Compound  Space group  Theory  Result
CdZnTe₂  P3m1  PBEsol  conduction-band effective mass 0.07 m_e
HfSnGe2O8  Cmmm  SevenNet-0 (machine-learned potential)  lowest optical-branch frequency at the BZ center (negative for an imaginary mode) 97.67 cm-1